Computed values

- methylated amorphous SiO2 (a model of SiOCH), with 2.8 Si-CH3 and 1.4 OH per nm², carrying the product of Ru(chd)(CO)3 → Ru(chd)(CO)2* + CO, reaction Ru(chd)(CO)2* + H2 → Ru(chd)(CO)(H2)* + CO, cell footprint 1.45 nm²: optB88-vdW//r2SCAN+rVV10 (remark: not checked against measurements; an approximate top, which may be no true saddle; an unconfirmed saddle; one patch of a glass that a learned potential made; the slab may have a lower form) reaction barrier from the adsorbed state 1.44 eV, energy of the transition state with respect to the separated reactants 1.31 eV
- hydroxylated α-Al2O3(0001), with 15.3 bridging OH per nm², reaction O-H* + O-SiH2Cl* → (O)2SiH2* + HCl (later ligand exchange; following O-H* + SiH2Cl2 → O-SiH2Cl* + HCl; the grafted Si is bonded to one O of the surface), 1.37 nm² cell: ωB97M-V//r2SCAN+rVV10 (remark: r2SCAN+rVV10 missed its lab check on barriers) energy barrier 0.53 eV, activation energy of the reverse reaction starting from an intermediate 0.15 eV, energetic span of the reaction path, desorption included (largest rise from any state to a later one) 0.77 eV
- mixed-dimer (2×4) reconstruction of otherwise bare GaP(001), reaction PH3(g) + CH3* → PH2* + CH4(g) (exchange with a surface group; the molecule's H atom bonds to the surface group's C atom, and the rest of the molecule stays on the surface) at a surface Ga atom, P-H at a neighbouring site, 2.36 nm² periodic surface cell: ωB97M-V//r2SCAN+rVV10 (remark: not checked against measurements) energy barrier measured from the adsorbed state 2.19 eV, E_TS − E(separated reactants) 1.59 eV, barrier for the back reaction of the adsorbed products 2.53 eV
- clean C54-TiSi2(001) surface, reaction Mo(MeCp)(CO)2(NO) → O* + C8H7MoNO2* (Mo(MeCp)(CO)2(NO) = dicarbonyl(methylcyclopentadienyl)(nitrosyl)molybdenum), cell footprint 1.57 nm²: optB88-vdW//r2SCAN+rVV10 (remark: r2SCAN+rVV10 missed its lab check on barriers; other bonds change too; the adsorbed molecule has a nearly broken bond; the slab has a lower form) reaction barrier from the adsorbed state 0.09 eV
- non-crystalline HfO2 with 6.7 F atoms per square nanometre, ligand transfer F* + AlCl(CH3)2 → Cl* + AlF(CH3)2, which hands Cl to a top Hf atom (originally bonded to 5 F and 1 O), simulation cell with a 1.19 nm² cross-section parallel to the surface: HSE06-D3(BJ)//r2SCAN+rVV10 (remark: r2SCAN+rVV10 missed its lab check on barriers; a higher saddle may lie on the way; a lower path may exist; one patch of a glass that a learned potential made; the barrier may be largely the molecule's release from another site; the surface is metastable, as it has a lower form) energy barrier from the adsorbed state 0.91 eV, E_TS − E_separated reactants -1.15 eV, E_TS − E_products(ads) 0.76 eV, effective barrier including desorption, defined as the largest rise from any state to a later state 2.05 eV
- Cl-passivated Si(001)-(2×1), reaction GeH2(g) + Cl* → GeH2Cl* (insertion in a surface bond) at a surface Ge atom next to Si, cell cross-section 2.36 nm² parallel to the surface: HSE06-D3(BJ)//r2SCAN+rVV10 (remark: not checked against measurements; a barrierless path may exist) energy barrier measured from the adsorbed state 0.12 eV, E_TS − E(separated reactants) -0.53 eV, reverse barrier height E_b,rev 1.72 eV, effective energy barrier (largest climb from any state to any later state on the path) 0.12 eV
- clean W(110), reaction Ta(NMe2)5 → Ta(NMe2)4* + NMe2* (Ta(NMe2)5 = pentakis(dimethylamido)tantalum) at a full inhibitor layer of bis(dimethylamino)dimethylsilane (bound by SiMe2(NMe2)2 → SiC4H12N* + C2H6N*; 1.3 per nm²), less one molecule per cell,, cell footprint 1.48 nm²: optB88-vdW//r2SCAN+rVV10 (remark: not checked against measurements; its electronic state is in doubt) reaction barrier from the adsorbed state 1.29 eV
- clean strained-Si (001) surface (2×1, −3.0% in-plane strain), reaction PH3(g) → PH2* + H* (dissociative adsorption) at the two atoms of one dimer (bare Si and bare Si), cell cross-section 2.22 nm² parallel to the surface: rev-vdW-DF2//r2SCAN+rVV10 (remark: r2SCAN+rVV10 missed its lab check on barriers) energy barrier measured from the adsorbed state 0.75 eV, E_TS − E(separated reactants) -0.38 eV, reverse barrier height E_b,rev 1.69 eV
- InF3(01-12) slab, ligand transfer F* + Hhfac → hfac* + HF, which hands hfac to a top In atom (originally bonded to 6 F), simulation cell with a 1.17 nm² cross-section parallel to the surface: rev-vdW-DF2//r2SCAN+rVV10 (remark: r2SCAN+rVV10 missed its lab check on barriers) energy barrier from the adsorbed state 0.53 eV, E_TS − E_separated reactants -0.19 eV, E_TS − E_products(ads) 0.28 eV
- amorphous Si3N4 with 4.3×10¹⁴ cm⁻² NH2 and 4.3×10¹⁴ cm⁻² NH, reaction Hf(NEtMe)4 → HfC12H32N4* (in which the surface's N-Si bond parts; Hf(NEtMe)4 = tetrakis(ethylmethylamido)hafnium), cell footprint 2.33 nm²: HSE06-D3(BJ)//r2SCAN+rVV10 (remark: r2SCAN+rVV10 missed its lab check on barriers; its edge-sharing tetrahedra may be unusually reactive; one patch of a glass that a learned potential made; other bonds change too; the slab has a lower form) reaction barrier from the adsorbed state 1.46 eV, energy of the transition state with respect to the separated reactants 0.10 eV
- 4H-SiC(000-1) with H on all other sites, reaction SiH2(g) + CH3* → CH2(SiH3)* (insertion in a surface bond) at a surface C atom, C-H at a neighbouring site, 0.98 nm² periodic surface cell: r2SCAN+rVV10 (remark: not checked against measurements) energy barrier measured from the adsorbed state 0.75 eV, reverse barrier height E_b,rev 2.66 eV
- clean Cu(111), reaction AlMe3 → AlMe2* + Me* (dissociative adsorption), cell cross-section 0.88 nm² parallel to the surface: rev-vdW-DF2//r2SCAN+rVV10 (remark: r2SCAN+rVV10 missed its lab check on barriers) energy barrier measured from the adsorbed state 0.17 eV, E_TS − E(separated reactants) -0.57 eV, reverse barrier height E_b,rev 0.14 eV, effective energy barrier (largest climb from any state to any later state on the path) 0.17 eV
- H-terminated Ge(100)-(2×1) (one H per dimer atom), etch step (*Ge)2(*GeH)GeH + H2O(g) + NH3(g) → (*Ge)2(*GeH)Ge(OH) + H2(g) + NH3(g) (H2O replacing H, with NH3 as the proton's relay), computational cell spanning 1.28 nm² in the surface plane: HSE06-D3(BJ)//r2SCAN+rVV10 (remark: r2SCAN+rVV10 missed its lab check on barriers) activation energy E_a with respect to the adsorbed reactant state 1.54 eV, energy of the transition state with respect to the infinitely separated reactants 0.86 eV, transition-state energy relative to the adsorbed products 1.21 eV, overall reaction barrier, taken as the greatest climb from any state to a later one on the energy profile including desorption 1.54 eV
- bare TiN(100) slab, reaction SiMe2Cl2 → SiMe2Cl* + Cl* (SiMe2Cl2 = dichlorodimethylsilane), cell footprint 1.16 nm²: optB88-vdW//r2SCAN+rVV10 (remark: r2SCAN+rVV10 missed its lab check on barriers; a lower path may exist) reaction barrier from the adsorbed state 0.18 eV, energy of the transition state with respect to the separated reactants -1.26 eV
- PSG with a cation fraction P/(P + Si) of 1/9 (model Si32P4O74), reaction P=O + NH3 → P(NH2)-OH of one molecule with one P=O bond, at one 1.45 Å bond picked for a low transition state and for a low product, with the attacked P bonded to 4 O, and the double bond's O to 1 P: PBE0-D3(BJ) on r2SCAN+rVV10 geometries (remark: barely checked against measurements; the glass is a bond-switching model; other bonds change too; probably about 0.2 eV too low, to judge by coupled cluster on molecules; includes the molecule's move from another atom, where it may react more easily) E_TS − E(lowest state of the molecule beside the bond) 2.01 eV
- fluorinated β-Ga2O3(010), with 11.6 F per nm², ligand transfer F* + SiBr4 → Br* + SiFBr3, which hands Br to a top Ga atom (originally bonded to 3 F and 2 O), 1.37 nm² cell: rev-vdW-DF2//r2SCAN+rVV10 (remark: r2SCAN+rVV10 missed its lab check on barriers; the saddle covers only part of the step; the surface is metastable, as it has a lower form) energy barrier from the adsorbed state 0.65 eV, E_TS − E_separated reactants -0.03 eV, E_TS − E_products(ads) 1.35 eV, effective barrier including desorption, defined as the largest rise from any state to a later state 0.66 eV